compound & symmetry & case & functional & remark & result \\
\hline
Ti$_5$WRu$_6$ & Immm & - & HSE06 & - & formation energy -0.79 eV per atom \\
Ga$_2$Al$_6$As$_5$Sb$_3$ & Cm & neutral antisite Sb on the As sublattice ($\mathrm{Sb_{As}}$) (site 3 of 5), 48-atom supercell, referenced to the pure elements & HSE06 & doubtful: it includes the strain energy of another functional's geometry & formation energy 0.69 eV \\
Fe$_5$Co$_6$Si & Immm & (001) facet, 5.9 Å thick film & PBEsol & - & work function 5.06 eV \\
MgYPt$_2$ & P4/mmm & (110) facet, 4.9 Å thick film & HSE06 & - & density of states within about 0.2 eV of the Fermi level 0.355 states/eV per atom \\
BeZnS$_2$ & - & (11$\bar{2}$0)-cut slab, around 7 Å thick, {110} surface in the parent cubic setting & LDA & - & computed band gap 3.28 eV \\
NaNb$_3$O$_8$ & Ibam & W dopant on a Nb site ($\mathrm{W_{Nb}}$) (8-fold site), 1/6 substitution & HSE06 & doubtful: it includes the strain energy of another functional's geometry & substitution energy 3.13 eV \\
MgZrPd & P31m & neutral vacant Pd site ($\mathrm{Va_{Pd}}$) (9-fold site), 27-atom supercell, referenced to the pure elements & PET-OMAD-S (machine-learned potential) & - & formation energy 2.73 eV \\
Cd$_2$Zn$_2$S$_3$Se & R3m & (11$\bar{2}$0) facet, 4.0 Å thick film & PBEsol & - & ionization potential 5.96 eV \\
Na$_3$Ca$_3$AlSb$_4$ & P6$_3$mc & neutral H interstitial ($\mathrm{H_{i}}$), supercell of 44 atoms & optB88-vdW & doubtful & net spin moment of the cell 0.001 μB; largest spin moment on one atom 0.000 μB \\
MnPb2 & I4/mcm & - & PBEsol & not the ground state & volume 22.4 Å³ per atom \\
Ba$_2$Lu$_2$CuAgS$_6$ & Amm2 & - & PET-MAD-S 1.6+D3(BJ) (machine-learned potential) & - & elastic Debye temperature 278.3 K \\
Pd5Ag3 & Fmmm & (110) surface, 11.4 Å film & PET-MAD-S 1.6 (machine-learned potential) & - & surface energy 1.26 J/m² \\